bare Ru(0001), surface Ru atom (bonded to 9 Ru, and to F of the adsorbate; level with the adsorbate-free surface's top heavy atom; one of 9 alike) beside reacted SF6 (split into F3S (on Ru) and 3 × F (on Ru)), coverage 0.99 per nm² by PBEsol ΔSCF on r²SCAN+rVV10 geometries (remark: its lab check passed, but had no case like this; other products may be lower) -> core-level Ru 3d5/2 binding energy (from the Fermi level, calibrated to one measured line) 279.78 eV, core-level Ru 3d5/2 binding-energy shift (relative to the substrate's own line) -0.22 eV